germanium-I, N_Ge–Va_Ge, at the measured lattice, charge 0, spin 1/2, about Cs symmetry, nucleus: Ge with 4 Ge at 2.44 to 2.47 Å, 4.17 Å from the atom with the most spin, mean of 2 alike by DD-PBE0 on HSE06 geometries (remark: probably depends on the cell's size; sensitive to the k-mesh; rough, as it's sensitive to the k-mesh; the isotropic part lacks core polarization) => isotropic hyperfine coupling A_iso of the ⁷³Ge nucleus -6.58 MHz, ⁷³Ge dipolar hyperfine constant T (A∥ = a_iso + 2T) -2.18 MHz